Computed values

crystal	symmetry	functional	long-wavelength refractive index	optical permittivity ε_opt	589 nm refractive index	static electronic birefringence	birefringence value (Δn) at λ = 589 nm	Abbe coefficient
GaSiO3	P-31m	r2SCAN shifted to the HSE06 gap	1.78	3.17	1.80	0.044	0.053	45